Simulation summary

formula  symmetry  case  theory  remark  result
tetragonal Pd₅ZnP (100)  P4/mmm  terminated by Pd₃P over Pd₂Zn  DFT (r2SCAN)  -  vacuum work function 4.93 eV
tetragonal La₂Rh₂In  P4/mbm  -  DFT (r2SCAN)  -  nearest-neighbour La–Rh distance 2.89 Å; nearest-neighbour Rh–In distance 2.98 Å
rhombohedral RbSmO₂  R3̄m  O self-interstitial  r2SCAN with HSE06 band edges  -  unpaired-electron count n_unp at a net charge of +1 1; unpaired-electron count n_unp at a net charge of 0 0.00; unpaired-electron count n_unp at a net charge of -2 0.00
monoclinic BaSrAuO₃ (001)  C2/m  terminated by Ba over O  DFT (r2SCAN)  -  γ_surf 0.79 J/m2
orthorhombic GaTeCl  Pnnm  Cl monovacancy  r2SCAN+rVV10 with HSE06 band edges  -  E_ZPL (hole capture, initial charge -1) 1.61 eV; lattice relaxation energy for hole capture by the -1 charge state 0.71 eV; average phonon energy ⟨ħω⟩ for hole trapping at a defect of charge -1 14 meV; HR factor S, lower limit (h⁺ capture, charge state -1) 49.2; classical activation energy for non-radiative capture of a hole by the defect with charge -1 0.28 eV; emission peak energy for radiative hole capture in charge state -1 0.90 eV
alpha-Nb₂C  Pnma  dilute-limit Mo incorporation  DFT (r2SCAN)  it replaces Nb; with a chemical potential of -0.29 eV for the replaced atom  solution energy relative to the elemental solute 0.20 eV
orthorhombic GeO₂ (100)  Pna2₁  terminated by O over Ge, O and O, from the bulk band edges  hybrid DFT (HSE06)  -  CBM depth below vacuum 3.64 eV
Cu4CdZnSn2S8  P-42m  Cu migration by the interstitial mechanism, charge: 1, path: the easiest that leads in all three directions  r2SCAN on a learned potential's paths  -  Em (3D) 0.20 eV